First-principles data

Calculations on Sc5Co (No. 12) with DFT-PBEsol yield a ΔE_f of -0.11 eV/atom.

Calculations on Rb2CaZn2Se3S (Cm) with DFT-HSE06 yield a ρ_calc of 4.042 g/cm^3, a mean nearest-neighbor separation of 2.721 Å, a lattice parameter a of 15.81 Å, a lattice parameter b of 4.142 Å, a unit-cell parameter c of 8.135 Å and a lattice parameter β (conventional cell) of 109.6 deg.

Calculations on TeP2O6Cl2 (No. 147) with SevenNet-0+D3(BJ) (machine-learned potential) yield a second-order elastic constant C44 of 6.82 GPa, a max. Γ phonon freq. (computed cell) of 965.8 cm^-1 and a Poisson's ratio from the Hill-averaged bulk and shear moduli of 0.165.

Calculations on Sc3Rh (No. 62) with PET-OMAD-S (machine-learned potential) yield a ΔE_f of -0.52 eV/atom.

Calculations on a neutral Zn antisite on the La site (Zn_{La}) in La2Zn3GaGe4 (No. 115) (30-atom supercell) with WC yield an electronic DOS in a window of about ±0.4 eV centered on the Fermi energy of 0.307 states/eV per atom.

Calculations on Cd replacing In (Cd_{In}) (site 5 of 6) in In6Al2P5Sb3 (No. 6) (1 in every 12 substituted) with DFT-r2SCAN yield a calculated energy gap between occupied and unoccupied states of 0.000 eV.

With DFT-HSE06, we obtain for a neutral vacancy on the Al sublattice (V_{Al}) in Sc4PdZnAl2 (No. 166) (32 atoms per supercell, pure elements as reference) (remark: doubtful: it includes the strain energy of another functional's geometry) a defect formation energy of 1.57 eV.

Calculations on the Nb11Mo (010) surface (No. 65) (6.9 Å thick layer) with DFT-PBEsol yield a specific surface energy of 2.38 J m-2.

With DFT-r2SCAN, we obtain for a neutral vacancy on the Al sublattice (V_{Al}) in Nb2CuAl3 (No. 166) (24-atom supercell) a mean radial shift ⟨Δr⟩ of the defect's first neighbours (negative if inward) of -0.107 Å and a maximum change in position of a host atom of 0.163 Å.

With DFT-PBEsol, we obtain for the (100) surface of Hf2CrSi2 (P4/mbm) (6.4 Å film) a specific surface energy of 2.67 J m-2.

With DFT-HSE06, we obtain for Cd replacing Al (Cd_{Al}) (6-fold site) in Bi2Al4O9 (No. 55) (1 in every 8 substituted) (remark: doubtful) a calculated largest gap near E_F of 3.523 eV, a total magnetic moment per cell of 0.000 Bohr magnetons and a largest on-site spin moment of 0.000 Bohr magnetons.

Calculations on the (100) surface of BaMgAu2Zn (I-4m2) (8.7 Å film) with DFT-PBEsol (remark: doubtful) yield an electronic DOS in a window of about ±0.2 eV centered on the Fermi energy of 0.551 states/eV per atom.